α-quartz SiO2(0001) with 9.7 geminal silanols per nm² after substituting F for 9.7 OH per nm², one impact of a neutral 50 eV Ar atom, normal incidence, aim point 0.1 Å from the highest-lying Si, line–atom distances 0.91 Å (F, 1.3 Å above top) and 0.10 Å (Si, at top), 0 K slab / r2SCAN molecular dynamics (remark: one trajectory, not a mean) / maximum depth d_max of Ar below the topmost host atom (negative above it) -1.00 angstrom / distance of closest approach between the projectile and any F atom 1.51 angstrom / distance of closest approach between the projectile and any O atom 2.13 angstrom / distance of closest approach between the projectile and any Si atom 1.55 angstrom / maximum Si recoil energy in the slab 6.40 eV / maximum O recoil energy in the slab 5.46 eV